First-principles data

- TiNb₂Sn in P4₂/mmc: DFT-PBEsol (remark: doubtful: the average over energy may be far from the value at the Fermi level itself, and can even change the other way) density of states N(E) averaged over approximately EF ± 0.4 eV 1.243 states/eV per atom
- NaTi₅Se₈ in C2/m, neutral sodium self-interstitial, 28-atom cell: DFT-PBEsol density of states N(E) averaged over approximately EF ± 0.4 eV 0.631 states/eV per atom
- Ba3Hg10In in C2/m: HSE12s density of states N(E) averaged over approximately EF ± 0.4 eV 0.443 states/eV per atom
- epsilon-Fe₅Al₈, osmium atom occupying an iron lattice site (13-fold site), 1 in 10: DFT-PBEsol density of states N(E) averaged over approximately EF ± 0.4 eV 0.541 states/eV per atom, near-EF spin polarization -47.54 %, maximum spin magnetic moment on a single atom 2.071 μ_B
- HfZrCS in P6̄m2, neutral sulfur vacancy (next to 6 Zr), 32-atom cell: DFT-HSE06 density of states N(E) averaged over approximately EF ± 0.4 eV 0.213 states/eV per atom
- SrAg₃Se₃ in R3̄: rev-vdW-DF2 density of states N(E) averaged over approximately EF ± 0.4 eV 0.664 states/eV per atom
- Pd₈InSn₂ in Immm, neutral palladium vacancy (next to 1 In, 7 Pd and 3 Sn), 33-atom cell: DFT-HSE06 density of states N(E) averaged over approximately EF ± 0.4 eV 0.263 states/eV per atom
- Hf₂GeSb in R3m, lead atom occupying an antimony lattice site, 1 in 13: DFT-PBEsol density of states N(E) averaged over approximately EF ± 0.4 eV 0.546 states/eV per atom
- Hf₃Sb in P1: N12 density of states N(E) averaged over approximately EF ± 0.4 eV 0.723 states/eV per atom
- La₂PdZn₄Ga₃ in P4̄m2, neutral palladium antisite on the zinc site (site 3 of 3), 30-atom cell: DFT-PBEsol density of states N(E) averaged over approximately EF ± 0.4 eV 0.490 states/eV per atom
- PdCuZn₂ in P4/mmm, neutral copper antisite on the zinc site, 32-atom cell: N12-SX density of states N(E) averaged over approximately EF ± 0.4 eV 0.268 states/eV per atom
- Cr₆AlP in Pm3̄, neutral aluminum vacancy, 32-atom cell: DFT (LDA) density of states N(E) averaged over approximately EF ± 0.4 eV 0.705 states/eV per atom
- InBi in P4/nmm: OFR2 density of states N(E) averaged over approximately EF ± 0.4 eV 0.327 states/eV per atom
- cubic BaNbO₃: DFT-PBEsol density of states N(E) averaged over approximately EF ± 0.4 eV 0.244 states/eV per atom
- LaMn6Sn4Ge2 in P6/mmm: DFT-PBEsol density of states N(E) averaged over approximately EF ± 0.4 eV 0.633 states/eV per atom, near-EF spin polarization -8.31 %, Voigt–Reuss–Hill shear modulus 83.82 GPa, Hill-averaged Young's modulus 207.1 GPa, elastic constant C11 249.9 GPa, elastic constant C12 79.16 GPa
- Hf2CSn in R3m, neutral Hf vacancy (site 1 of 2), 28-atom cell: DFT-PBEsol density of states N(E) averaged over approximately EF ± 0.4 eV 0.341 states/eV per atom
- MgCo2P2 in I4/mmm, Ca substituting for Mg, 1 in 5: DFT-r2SCAN density of states N(E) averaged over approximately EF ± 0.4 eV 0.580 states/eV per atom
- Au₁₃Cu₃ in Amm2: DFT-r2SCAN (remark: doubtful) density of states N(E) averaged over approximately EF ± 0.4 eV 0.254 states/eV per atom
- In₂BNP₂ in P3m1, silicon atom occupying a boron lattice site, 1 in 4: DFT-r2SCAN density of states N(E) averaged over approximately EF ± 0.4 eV 0.146 states/eV per atom
- Mg₃RuO₆ in R3̄, iron atom occupying a ruthenium lattice site (site 2 of 2), 1 in 4: DFT-PBEsol density of states N(E) averaged over approximately EF ± 0.4 eV 0.330 states/eV per atom, near-EF spin polarization 53.64 %, total spin moment per cell 8 μ_B, maximum spin magnetic moment on a single atom 2.350 μ_B
- HfNb₂Si₂C₅ in Cm, vanadium atom occupying a niobium lattice site (site 1 of 2), 1 in 6: HISS (remark: doubtful: the cell isn't fully relaxed) density of states N(E) averaged over approximately EF ± 0.4 eV 0.224 states/eV per atom
- SrNi₁₁AuB₆ in Cm: r2SCAN-L density of states N(E) averaged over approximately EF ± 0.4 eV 0.491 states/eV per atom
- V₅Pd in C2/m: DFT-r2SCAN density of states N(E) averaged over approximately EF ± 0.4 eV 0.978 states/eV per atom
- Ru2CoNi2Al3 in R3m, neutral Ru vacancy (14-fold site), 32-atom cell: DFT-r2SCAN density of states N(E) averaged over approximately EF ± 0.4 eV 0.497 states/eV per atom, near-EF spin polarization -28.99 %, total spin moment per cell 11.62 μ_B, maximum spin magnetic moment on a single atom 2.185 μ_B
- Sc₄GaC₂Bi in P6̄m2: rVV10 density of states N(E) averaged over approximately EF ± 0.4 eV 0.418 states/eV per atom
- Sr₄MgZn₃ in Pmm2: vdW-DF2 density of states N(E) averaged over approximately EF ± 0.4 eV 0.909 states/eV per atom
- SrAgCu₂Sb₂ in P3̄m1, indium atom occupying an antimony lattice site, 1 in 8: DFT-HSE06 density of states N(E) averaged over approximately EF ± 0.4 eV 0.257 states/eV per atom
- Ti₃NbGe₈ in C222: optPBE-vdW density of states N(E) averaged over approximately EF ± 0.4 eV 0.347 states/eV per atom
- HfZrSbAs in P3̄m1, neutral hafnium antisite on the antimony site, 32-atom cell: DFT-HSE06 density of states N(E) averaged over approximately EF ± 0.4 eV 0.414 states/eV per atom
- Ti₂Cr₂GaS₈ in Imm2, selenium atom occupying a sulfur lattice site (next to 2 Cr, 1 Ga and 1 Ti), 1 in 16: DFT-r2SCAN density of states N(E) averaged over approximately EF ± 0.4 eV 0.115 states/eV per atom, near-EF spin polarization 64.69 %, total spin moment per cell 13.92 μ_B, maximum spin magnetic moment on a single atom 2.803 μ_B
- NbW₂C₃ in P6̄m2: optB88-vdW density of states N(E) averaged over approximately EF ± 0.4 eV 0.393 states/eV per atom
- Hf₆RhSn₂ in P6̄2m, neutral tin vacancy, 27-atom cell: HISS density of states N(E) averaged over approximately EF ± 0.4 eV 0.575 states/eV per atom